{"formula": "added hydrogen atom in amorphous W64B20N16", "case": "saddle point that sets the percolation threshold energy in one cell, nearby W at 1.74, 1.79 and 1.86 Å", "xc": "r²SCAN", "remark": "a learned potential made the glass", "imaginary mode frequency of H, lowest of three, host atoms frozen [cm^-1]": 596, "middle of the three H normal-mode frequencies in a rigid host [cm^-1]": 1398, "wavenumber of the highest of three localised hydrogen modes in a rigid host [cm^-1]": 2134}